Computed values

Crystal & Symmetry & System & Functional & Remark & Result \\
\hline
ScAl & Pm-3m & free-standing 1.43 nm thick (110) film, 6 atomic layers, 300 K, current along [001] & r2SCAN meta-GGA & not checked against measurements & ballistic conductance per width (Fermi level shifted by -0.2 eV) 6.24 G₀/nm; ballistic conductance per width (Fermi level shifted by -0.1 eV) 6.38 G₀/nm; ballistic conductance per width (Fermi level shifted by +0.1 eV) 7.59 G₀/nm; ballistic conductance per width (Fermi level shifted by +0.2 eV) 8.03 G₀/nm \\
the reaction MoO2I2* + Al* → MoO2I* + AlI* on Mo(110) precovered with 14.3 Al per nm² & - & 1.12 nm² cell & optB88-vdW//rev-vdW-DF2 & the same calculation in rev-vdW-DF2 missed its lab check on clean surfaces' barriers; it may split as it lands; only an estimate, as no saddle converged & activation barrier from the separately adsorbed reactants 0.56 eV \\
amorphous In2O3 & - & In atom (bonded to 5 O; 3.75 Å from the defect) at interstitial H (charge +1; as a hydroxyl; nearest metals In at 2.6 Å, In at 2.7 Å, In at 2.7 Å, In at 2.9 Å and In at 2.9 Å) & r2SCAN meta-GGA & not checked against measurements; a learned potential made the glass; without the cell's charged background, about 0.2 eV higher per unit of positive charge; with the core hole its sign may differ & initial-state In 1s binding-energy shift (relative to its element's mean in the defect-free film) 0.00 eV; initial-state In 1s binding-energy shift (relative to the same atom without the defect) 0.09 eV \\
the reaction RhCl(CO)* → RhCl* + CO* on Al/Rh-terminated RhAl(110) precovered with 4.0 Cl per nm² & - & 1.01 nm² cell & rev-vdW-DF2 & this method missed its lab check on clean surfaces' barriers; the barrier may be too high, as the path starts above the reactants' lowest state & reverse activation barrier from the separately adsorbed products 0.41 eV; energy of the transition state less that on the clean surface, both relative to the gas 0.41 eV \\